compound, system, method, remark, "classical hole-capture energy barrier from the crossing of the configuration-coordinate curves, initial charge +1 [eV]", "nonradiative hole capture barrier in the Marcus approximation, charge state +1 before capture [eV]"
monoclinic HfO2, "selenium on the oxygen site (SeO), at the O site with 3 Hf neighbors (average distance 2.08 Å), spin moment 0 μB in the +2 charge state and 1 μB in the +1 charge state", HISS, "it has rearranged away from the named sites; one charge is never the lowest (negative U); the host also self-traps holes; such barriers missed their lab check, and real ones can be far lower", 0.16, 0.09